Calculated properties

DD-PBE0 on HSE06 geometries predicts that the vacancy-Ti pair ($\mathrm{V_{O}}$–$\mathrm{Ti_{Hf}}$) in polar orthorhombic HfO$_{2}$ in Pca2$_{1}$, orthorhombic (charge -1, spin 1/2, on the O site with 4 Hf at a mean 2.18 Å, about C1 symmetry, nucleus: Ti with 6 O at 1.99 to 2.56 Å, part of the defect and with the most spin) (remark: transition-metal guests' couplings missed their lab check; the electron may be partly the host's own; the orbital term is left out, and may be large) has an axial ⁴⁷Ti hyperfine coupling b (A∥ = a + 2b) of 15.5 MHz. DD-PBE0 on HSE06 geometries gives Ti substituting for Hf ($\mathrm{Ti_{Hf}}$) in zircon-type HfSiO$_{4}$ (charge -1, spin 1/2, about D2d symmetry, nucleus: Ti with 8 O at 2.12 to 2.27 Å, part of the defect and with the most spin) (remark: transition-metal guests' couplings missed their lab check; the orbital term is left out, and may be large) an axial ⁴⁷Ti hyperfine coupling b (A∥ = a + 2b) of 19.0 MHz. PBEsol on HSE06 geometries gives the Zn-Ti pair ($\mathrm{Zn_{Al}}$–$\mathrm{Ti_{Al}}$) in w-AlN (charge -1, spin 1/2, about Cs symmetry, nucleus: Ti with 4 N at 1.90 to 2.10 Å, part of the defect and with the most spin) (remark: transition-metal guests' couplings missed their lab check; the orbital term is left out, and may be large) an axial ⁴⁷Ti hyperfine coupling b (A∥ = a + 2b) of 13.7 MHz. PBEsol on HSE06 geometries predicts that Si on N's site next to Ti on Si's site in β-Si3N4 in P63/m (charge +3, spin 1, on the N site with 3 Si at a mean 1.74 Å, about Cs symmetry, nucleus: Ti with 6 N at 2.47 to 2.61 Å and 3 Si at 2.71 to 2.80 Å, part of the defect and with the most spin) (remark: transition-metal guests' couplings missed their lab check; the orbital term is left out, and may be large) has an axial ⁴⁷Ti hyperfine coupling b (A∥ = a + 2b) of -4.73 MHz.